Within vdW-DF3-opt2, orthorhombic TiRu2PtAl2 (Cmmm, No. 65) is found to have an enthalpy of formation of -0.87 eV/atom.